{"formula": "MoVS2Se2", "sg": "P3m1", "case": "4 GPa", "xc": "r2SCAN+D3(BJ)", "density of states within about 0.2 eV of the Fermi energy [states/eV per atom]": 0.168, "spin polarisation near the Fermi level [%]": -60.14, "highest spin moment of any atom [Bohr magnetons]": 0.918}
{"formula": "Ti4IrCu3", "sg": "P4mm", "xc": "vdW-DF-cx", "density of states within about 0.2 eV of the Fermi energy [states/eV per atom]": 0.704}
{"formula": "Y2N", "sg": "R-3m", "xc": "HSE06", "density of states within about 0.2 eV of the Fermi energy [states/eV per atom]": 0.543, "average v_F [10⁵ m/s]": 4.148}
{"formula": "ZrNbVN3", "sg": "Cm", "case": "at the lattice parameters of TaNbVN3", "xc": "HSE06", "density of states within about 0.2 eV of the Fermi energy [states/eV per atom]": 0.409}
{"formula": "CaPtPb2O6", "sg": "Cmmm", "case": "under uniaxial strain of +4.5% in the [100] direction", "xc": "MS-B86bl", "remark": "doubtful: the average over energy may be far from the value at the Fermi level itself, and can even change the other way", "density of states within about 0.2 eV of the Fermi energy [states/eV per atom]": 0.283}
{"formula": "Ta4SiC2Sb", "sg": "P-6m2", "xc": "MVS", "density of states within about 0.2 eV of the Fermi energy [states/eV per atom]": 0.369}
{"formula": "CuAuSn", "sg": "I4/mmm", "case": "+1.5% biaxial strain in (001), no Poisson relaxation", "xc": "r2SCAN", "density of states within about 0.2 eV of the Fermi energy [states/eV per atom]": 0.294, "elastic strain energy [meV/atom]": 4.885, "mean biaxial stress (tension positive) [GPa]": 2.745}
{"formula": "MoRu2", "sg": "P63/mmc", "xc": "HSE06", "density of states within about 0.2 eV of the Fermi energy [states/eV per atom]": 0.738}
{"formula": "PtSi4C4Sn", "sg": "P3m1", "case": "+0.5% biaxial strain in the (11-20) plane", "xc": "BLYP", "density of states within about 0.2 eV of the Fermi energy [states/eV per atom]": 0.144, "elastic strain energy [meV/atom]": 0.687, "mean biaxial stress (tension positive) [GPa]": 1.708}
{"formula": "Cd2OTe", "sg": "P3m1", "case": "1 GPa", "xc": "mTASK", "density of states within about 0.2 eV of the Fermi energy [states/eV per atom]": 0.160, "average v_F [10⁵ m/s]": 3.553}
{"formula": "TaZnGaAl", "sg": "I-4m2", "xc": "rMS-RPBEl", "density of states within about 0.2 eV of the Fermi energy [states/eV per atom]": 0.342, "average v_F [10⁵ m/s]": 5.531}
{"formula": "Mg5TiAl2", "sg": "C222", "xc": "HSE06", "density of states within about 0.2 eV of the Fermi energy [states/eV per atom]": 0.379, "spin polarisation near the Fermi level [%]": -22.33, "highest spin moment of any atom [Bohr magnetons]": 1.652}